| crystal | system | theory | remark | density of states within about 0.2 eV of the Fermi level [states/eV per atom] |
|---|---|---|---|---|
| AlCu2Ba | slab cut parallel to the (11-20) plane, ca. 13 Å thick, in the ordered crystal's own setting, outermost Ba sites occupied by Sr | WC | doubtful | 0.744 |
| Nb2Ta5 | slab cut parallel to the (101) plane, roughly 10 Å in thickness, a {710} face of the cubic parent, outermost tantalum substituted with titanium | DFT (r2SCAN) | - | 1.087 |